DFT results

Calculations on a neutral vacant calcium site in BaCaZnSe₃ in Cmcm (36-atom supercell) with r²SCANh yield a calculated maximum gap around the Fermi energy of 2.362 eV, a net spin magnetization integrated over the cell of 2 μ_B and a largest atomic spin magnetic moment of 0.215 μ_B. With HSE06, we obtain for a nitrogen substitutional on sulfur (next to 3 Cu and 1 Ge) in copper germanium sulphide in Imm2 (1-in-15 replacement) a DOS near EF (about ±0.4 eV) of 0.101 states/eV per atom. With r²SCAN+D4, we obtain for a gallium substitutional on magnesium in MgZn₄S₄Se in Imm2 (1-in-5 replacement) a net spin magnetization integrated over the cell of 0.986 μ_B and a largest atomic spin magnetic moment of 0.264 μ_B. With r²SCAN+rVV10, we obtain for Ag substituting for Zn (site 2 of 3) in Zn2SiO4-V in Imma (1 in 8) a calculated HOMO-LUMO energy gap ΔEHL of 0.384 eV. With vdW-DF3-opt1, we obtain for a (010)-oriented Na₂ZnPH surface in P2₁/m (slab thickness = 9.9 Å) (remark: doubtful: it includes the strain energy of another functional's geometry) a γ_surf of 0.61 J/m^2. With PBEsol, we obtain for As substituting for Ge in W2GeSi3 in P21/m (1 in 4) a DOS near EF (about ±0.4 eV) of 0.192 states/eV per atom. With LDA, we obtain for Te substituting for Br in Sc2S2BrI in Pmm2 (1 in 4) a net spin magnetization integrated over the cell of 1 μ_B and a largest atomic spin magnetic moment of 0.357 μ_B. Calculations on a (100) film of V4N3 (about 8 Å thick, with Cr for the outermost V) with r²SCAN (remark: doubtful) yield an E_vac − EF of 3.68 eV. With r²SCAN+SOC, we obtain for a (001)-oriented Ba₄AgGe surface in C2/c (slab thickness = 6.2 Å) a DOS near EF (about ±0.2 eV) of 0.703 states/eV per atom. Calculations on the (11-20) surface of ZnInPS in R3m (4.0 Å film) with HISS yield an IP of 6.56 eV. Calculations on Bi substituting for Ca in CaSnO3 in Pnma (1 in 8) with HSE06 yield a calculated maximum gap around the Fermi energy of 3.151 eV and a calculated HOMO-LUMO energy gap ΔEHL of 0.000 eV. Experiment gives undoped CaSnO3 (perovskite, Pnma) an optical gap of 4.44 eV. With r²SCAN, we obtain for MgZrPdCu in F4̄3m a lattice parameter a of 6.448 Å, a density of 7.074 g cm⁻³, a mean nearest-neighbour distance of 2.792 Å and a closest atom–atom distance of 2.792 Å.